First-principles data

1. (100) ordered Ga0.2Al0.8As surface (Imm2), 6.0 Å thick film: HSE06@PBE electron affinity 4.86 eV
2. Co, (111)-cut slab, thickness: approx. 10 Å: DFT-PBEsol density of states at the Fermi level 1.402 states/eV per atom, spin polarisation near the Fermi level -78.26 %, largest spin moment on one atom 1.728 μB